Simulation summary

With PBEsol, we obtain for ScAu4Sn (space group F-43m) a volume of 19.4 Å³ per atom. With MACE-MPA-0 (machine-learned potential), we obtain for Mn3CoGa4 (space group P4/mmm) (remark: without LO-TO splitting) a highest zone-center phonon frequency of 214 cm⁻¹. Calculations on pyrite palladium diselenide (+2% uniaxial strain along [010], other dimensions held) with TM yield an energy relative to the unstrained cell of 2.420 meV/atom and a uniaxial stress, positive in tension of 2.044 GPa. With LDA+U, we obtain for C5FeO5 (space group C2/c) (at 1.5 GPa) a calculated smallest direct gap of 3.550 eV. With LDA (VWN), we obtain for Mn2FePtPd2 (space group P4mm) (+3% uniaxial strain along [110], other dimensions held) (remark: not the ground state) a density of states within about 0.2 eV of the Fermi level of 0.705 states/eV per atom, a spin polarisation near the Fermi level of -58.04 % and a largest spin moment on one atom of 3.912 μB. Calculations on Ta5AgIn4 (space group P4/mmm) with PET-OMat-S (machine-learned potential) (remark: without LO-TO splitting) yield a highest zone-center phonon frequency of 174 cm⁻¹. With HSE06, we obtain for a sheet of As5P (+0.75% biaxial strain in its plane) a calculated band gap of 0.91 eV. With r²SCAN, we obtain for Ti2Si (space group I4/mcm) (on the lattice of V2Si) a mean distance to the nearest neighbour of 2.417 Å and a mean distance from the Ti site to its 5 nearest neighbours of 2.475 Å. Calculations on La2InTe (space group R-3m) with r²SCAN yield a volume of 35.1 Å³ per atom. Calculations on CsAuSe2 (space group P4/mbm) (at 1 GPa) with HSE06 yield a change in volume of -4.794 %. With r²SCAN+D3(BJ), we obtain for Os3O6Br5Cl (space group Fmm2) (+2% uniaxial strain along [100], other dimensions held) a density of states within about 0.4 eV of the Fermi level of 0.680 states/eV per atom, an energy relative to the unstrained cell of 5.601 meV/atom and a uniaxial stress, positive in tension of 4.436 GPa. Calculations on YLu2As3 (space group I4/mmm) with HSE06 (remark: doubtful: it includes the strain energy of another functional's geometry) yield a formation energy of -1.73 eV per atom. With r²SCAN, we obtain for Nb6Al2C (space group I4/mmm) (remark: doubtful: it includes the strain energy of another functional's geometry) a formation energy of -0.28 eV per atom. With PBEsol+U, we obtain for Pb3ZrTiRuO9 (space group Amm2) a net magnetic moment of 0.13 μB per atom. Calculations on InCuAl2O4 (space group P-6m2) (-2.25% uniaxial strain along [11-20], other dimensions held) with PET-MAD-S 1.6 (machine-learned potential) yield an energy relative to the unstrained cell of 5.581 meV/atom and a uniaxial stress, positive in tension of -7.605 GPa. Calculations on Cu2Ge2SSe3 (space group Cmmm) (on the lattice of Sn2Ge2SSe3) with HSE06 yield a calculated band gap of 0.00 eV. With HSE06, we obtain for Ag2HgSnSTe3 (space group Cm) a calculated smallest direct gap of 0.453 eV. With PBEsol, we obtain for Cd3Be2Te5 (space group R3m) a mean electron effective mass of 0.11 electron masses. With r²SCAN, we obtain for Ag3Cd2BiO6 (space group C2/m) a density of states within about 0.4 eV of the Fermi level of 0.192 states/eV per atom, a shear modulus (Hill average) of 21.32 GPa, a Young's modulus (Hill average) of 59.85 GPa, a Poisson's ratio (Hill average) of 0.403, a longitudinal speed of sound in a polycrystal of 4.182 km/s and a transverse speed of sound in a polycrystal of 1.684 km/s. Calculations on Cd4Hg2S5Se (space group P3m1) with r²SCAN yield a volume of 26.3 Å³ per atom. With GLLB-SC, we obtain for arsenopyrite-type iridium pernitride (-0.5% uniaxial strain along [010]) a calculated smallest direct gap of 1.167 eV. Calculations on Cr3Co (space group Pm-3n) (+0.8% uniaxial strain along [001]) with LDA (remark: doubtful) yield a magnetocrystalline anisotropy (positive for an easy axis) of -0.001 meV/atom, a magnetocrystalline anisotropy per volume (positive for an easy axis) of -0.021 MJ/m³, an orbital moment of the most magnetic element of 0.019 μB, an energy relative to the unstrained cell of 0.918 meV/atom and a uniaxial stress, positive in tension of 3.529 GPa. With r²SCAN, we obtain for U2BiN2 (space group I4/mmm) (+1.6% biaxial strain in the (001) plane) a density of states within about 0.2 eV of the Fermi level of 1.039 states/eV per atom, a spin polarisation near the Fermi level of 85.54 %, a largest spin moment on one atom of 1.402 μB, an energy relative to the unstrained cell of 6.687 meV/atom and a mean in-plane stress, positive in tension of 3.420 GPa. With r²SCAN, we obtain for Ce2PdIn8 (space group P4/mmm) (+1.5% uniaxial strain along [100]) a density of states within about 0.4 eV of the Fermi level of 0.636 states/eV per atom, a spin polarisation near the Fermi level of 34.53 % and a largest spin moment on one atom of 0.905 μB.